PBE gives Cd₂SiGeAs₄ (space group I-4, #82) an E_form of -0.12 eV per atom.
PBE+D3(BJ) predicts that TaSnS₃Se (space group Pm, #6) has an E_form of -0.72 eV per atom.